DFT results

compound & space group & system & functional & RPA-corrected E_f(V_Cu) [eV] \\
\hline
Cu2GaBSe4 & I-4 & neutral Cu vacancy & r2SCAN with the RPA's correction & 0.49 \\
ordered CuGa0.5Al0.5Se2 & I-4, #82 & neutral V_Cu & r2SCAN with the RPA's correction & 0.66 \\